{"formula": "CsNa2GaF6", "sg": "R3", "xc": "DFT-r2SCAN", "r2SCAN gap without SOC [eV]": 6.72}
{"formula": "Rb2LiCrI6", "sg": "C2/m", "xc": "r2SCAN+U+rVV10", "formation energy [eV atom⁻¹]": -1.18}